HSEsol gives the (10-10) surface plane of hexagonal CdZn₂S₂Se [P6₃mc] (3.4 Å film) an ionization potential of 6.39 eV.

rVV10 gives a two-dimensional (2D) nanosheet of rhombohedral YBr₃ (yttrium bromide) [R-3] (4 layers) an ionization potential of 7.38 eV.

DFT (r2SCAN) gives the (100) surface of BaMnAs2O8 [C2/m] (8.1 Å film) (remark: not the ground state) an ionization potential of 6.95 eV.

DFT (PBEsol) predicts that the (100) surface plane of monoclinic CsAsF₄ (cesium tetrafluoroarsenate(III)) [C2] (19.0 Å film) has an ionization potential of 6.88 eV.

DFT (PBEsol) predicts that the (110) surface plane of rhombohedral NiGaO₃ [R-3] (8.0 Å film) has an ionization potential of 6.84 eV.

r2SCAN+D3(BJ)-ATM gives Va_O× in a sheet of ZrP₂O₆F₂ (33-atom cell) (remark: doubtful) an ionization potential of 7.70 eV.

HISS predicts that the (010) surface plane of monoclinic Ba₃NF₃ [P2₁/m] (4.0 Å film) has an ionization potential of 2.86 eV.

r2SCAN+D3(BJ)+SOC gives a two-dimensional (2D) nanosheet of orthorhombic ordered BiSbS₁.₅Se₁.₅ [Pmc2₁] (1 layer) (remark: doubtful: this method may have relaxed the cell to another structure than the given one) an ionization potential of 5.56 eV.

DFT (r2SCAN) gives the (0001) surface plane of rhombohedral MgSnP [R-3m] (9.1 Å film) an ionization potential of 3.29 eV.

DFT (PBEsol) predicts that the (11-20) surface plane of rhombohedral SrCrF₆ [R-3m] (3.6 Å film) has an ionization potential of 6.74 eV.

hybrid DFT (HSE06) predicts that the (10-11) surface plane of rhombohedral Li₂CaAg₂P₂ [R-3m] (3.6 Å film) has an ionization potential of 3.20 eV.

DFT (PBEsol) gives the (11-20) surface of BaSrO2 [P-6m2] (3.6 Å film) an ionization potential of 2.01 eV.